Simulation summary

compound  symmetry  system  method  remark  result
tetragonal Ca6NbO8  I4/mmm  C_i^0, 30-atom supercell  r2SCAN meta-GGA  -  DOS within ~0.4 eV of EF 0.002 states/eV per atom
hexagonal Hf3Rh2Al3  P-62m  -  HISS  -  DOS within ~0.4 eV of EF 0.342 states/eV per atom
orthorhombic Pt6Cu5As (001) surface  Immm  5.9 Å slab  HSE06 hybrid DFT  doubtful: it includes the strain energy of another functional's geometry  surface energy γ 1.9 J/m²
HfCu2Si2  I4/mmm  Zn substituting for Si, 1 in 10  DFT (PBEsol)  -  substitution energy E_sub 0.1 eV
monoclinic In8Sn3 (110) surface  C2/m  8.7 Å slab  DFT (PBEsol)  -  surface energy γ 0.4 J/m²
hexagonal CaInGe  P6_3/mmc  Ba_Ca (next to 6 Ge), substituted fraction x = 1/12  HSE06 hybrid DFT  -  DOS within ~0.4 eV of EF 0.164 states/eV per atom
monoclinic NaYPO4F  C2/m  Sc_Y, substituted fraction x = 1/4  HSE06 hybrid DFT  -  computed widest band gap in the vicinity of the Fermi level 6.520 eV; computed E_LUMO − E_HOMO 6.520 eV
tetragonal MnPd2Ga (100) surface  I4/mmm  7.9 Å slab  HSE06 hybrid DFT  doubtful  spin polarisation near the Fermi level -5.24 %
triclinic Rh2Ga5  P-1  B_i^0, 28-atom supercell  HISS  -  DOS within ~0.4 eV of EF 0.197 states/eV per atom
trigonal ZrNbCGe (11-20) surface  P-3m1  4.9 Å slab  HSE06 hybrid DFT  -  DOS within ~0.2 eV of EF 0.527 states/eV per atom
monoclinic Ba2Sr2SnS5  Cm  -  r2SCAN meta-GGA  -  atomic volume 30 Å³/atom
trigonal SnGeSi4  P3m1  P_Ge (next to 1 Ge and 3 Si), substituted fraction x = 1/6  SG4  -  DOS within ~0.4 eV of EF 0.190 states/eV per atom
monoclinic CuAgAu2O4  P2_1/m  -  DFT-LDA  doubtful: it includes the strain energy of another functional's geometry  formation energy from the elements -0.3 eV/atom
orthorhombic Y3Sn7 (100) surface  Cmmm  6.5 Å slab  DFT (PBEsol)  doubtful: the cells may differ in a second way, such as a distortion that only some of them made, so their differences needn't come from the stated change  surface energy γ 1.0 J/m²
BaOsRhP2  I-4m2  -  HSE06 hybrid DFT  -  atomic volume 20 Å³/atom
tetragonal CrZn6  I4/mmm  In_Zn (site 1 of 2), substituted fraction x = 1/24  SevenNet-0 (machine-learned potential)  -  substitution energy E_sub 0.3 eV
tetragonal HfSc5Ru4Ni2  I4/mmm  -  HSE06 hybrid DFT  -  DOS within ~0.4 eV of EF 0.313 states/eV per atom; ΔE_mix vs. P4/mmm Sc3Ru2Ni and P4/mmm Hf3Ru2Ni -52.28 meV per atom
BaPtZn  P63/mmc  Rb substituting for Ba, 1 in 8  r²SCAN+SOC  doubtful  DOS within ~0.4 eV of EF 0.335 states/eV per atom
β-HfMo2O8  C2/c  V substituting for Mo, 1 in 8  HSE06 hybrid DFT  -  lattice parameter along the a axis 11.27 Å; lattice constant b 8.034 Å; c 7.488 Å; average distance from the dopant site to its 5 nearest neighbors 1.819 Å; ΔV_atom/V_atom 0.177 %
SrCaIr2Si2  P4mm  neutral Sr vacancy, 24-atom cell, from the pure elements  optB86b-vdW  doubtful: it includes the strain energy of another functional's geometry  defect formation enthalpy ΔHf 2.6 eV
monoclinic Ga3AlN2P2  Cm  -  DFT (PBEsol)  -  DOS within ~0.4 eV of EF 0.084 states/eV per atom
tetragonal TaCo4Al5 (110) surface  P4/mmm  6.0 Å slab  WC  -  DOS within ~0.2 eV of EF 0.912 states/eV per atom
hexagonal NbNi2Al (11-20) surface  P6_3/mmc  10.0 Å slab  r2SCAN meta-GGA  -  surface energy γ 2.5 J/m²
tetragonal GdScGe  I4/mmm  -  DFT (PBEsol)  -  atomic volume 23 Å³/atom
trigonal KMgSbCl6  P312  -  DFT (PBEsol)  -  static εr 9
orthorhombic HfFeP  Pnma  S_P, substituted fraction x = 1/8  TM  -  DOS within ~0.4 eV of EF 0.641 states/eV per atom
A15 Ti3Pt  -  vanadium-for-Pt substitution, substituted fraction x = 1/8  r²SCAN+SOC  -  DOS within ~0.4 eV of EF 1.231 states/eV per atom
rhombohedral CaScBi2  R-3m  Sb_Bi, substituted fraction x = 1/14  HSE06 hybrid DFT  -  substitution energy E_sub -0.4 eV
Cd2Pt2SiGe  Pmc21  -  DFT (PBEsol)  -  DOS within ~0.4 eV of EF 0.320 states/eV per atom; ΔE_mix vs. Pnma CdPtSi and Pnma CdPtGe -0.116 meV per atom
ZrRhAu  I4mm  (110) surface, 12.1 Å film  MGGAC  -  work function φ 4.3 eV
trigonal La3NiIn5  P31m  V_In^0 (9-fold site), relative to the pure elements, supercell of 27 atoms  MACE-MPA-0 (machine-learned potential)  -  defect formation enthalpy ΔHf 1.0 eV
tetragonal NbAlC (110) surface  P4/nmm  4.4 Å slab  PET-OMAD-S (machine-learned potential)  -  surface energy γ 1.5 J/m²